First-principles data

According to r2SCAN with HSE06 band edges, LaRu2 on Si(111) (remark: this method failed its lab check) has an electron barrier of 0.56 eV and a hole barrier of 0.56 eV.
At the r2SCAN+rVV10 level, cubic RuAl (100) deposited on hexagonal BN (0001) shows a shortest distance across of 2.23 Å and an interface dipole of 0.59 eV.
According to r2SCAN+rVV10, monolayer MoSSe (Se side down) supported on Ru (10-11) has a unrelaxed work of separation of 1.608 J/m², a spacing of 2.177 Å, a work function of the contact of 5.001 eV and a change of vacuum level on adding the sheet of 0.280 eV.
According to r2SCAN+rVV10, δ-NbN (100) deposited on hexagonal Sm (0001) has a work of separation of 2.53 J/m², a shortest distance across of 2.39 Å and a contact potential of -0.21 eV.
At the r2SCAN+rVV10 with HSE06 band edges level, the hexagonal LiO (10-10)/tetragonal Ba2ZrO4 (001) heterojunction shows a valence offset (film less substrate) of -0.50 eV and a conduction offset (film less substrate) of -0.74 eV.
At the r2SCAN+rVV10 with HSE06 band edges level, the CuAu (101)–SnO2 (110) interface shows an electron barrier of -0.05 eV.
At the r2SCAN+rVV10 with HSE06 band edges level, the orthorhombic La2TiO5 (001)/orthorhombic GeSe (001) heterojunction shows a valence offset (film less substrate) of -2.05 eV and a conduction offset (film less substrate) of 1.71 eV.
According to r2SCAN, (10-11)-oriented Ti5Si3 contact on (001)-oriented silicon, with indium substituted for silicon at the interface (2D concentration of 1.69×10¹⁴ atoms per cm²) (remark: another sort of site lies lower; an idealized interface; this method failed its lab check) has a shift of the electron barrier (doped less clean) of 0.34 eV.
At the r2SCAN with HSE06 band edges level, the crystalline Mo3VN4/amorphous ZrO2 interface, with 2 interfacial O atoms per nm² (remark: a learned potential made the glass; doubtful) shows a hole barrier of 3.595 eV.
According to r2SCAN+rVV10, the NiAl (110)–Zr-ended SrZrO3 (101) interface (remark: this method failed a lab check: a work of adhesion's change between two substrates) has a work of separation of 1.47 J/m², a work of adhesion (at most twice the metal's surface energy) of 1.47 J/m² and a contact angle of 105 degrees.
According to r2SCAN+rVV10, the Re (0001)–N-ended tungsten carbide-type TaN (10−12) interface has a work of separation of 3.12 J/m², a work of adhesion (at most twice the metal's surface energy) of 3.12 J/m², a contact angle of 91 degrees and a spacing of 1.47 Å.
According to r2SCAN+rVV10, monolayer PtTe2 supported on TaS2 has a unrelaxed work of separation of 0.360 J/m², a spacing of 3.232 Å, a work function of the contact of 6.137 eV and a change of vacuum level on adding the sheet of -1.201 eV.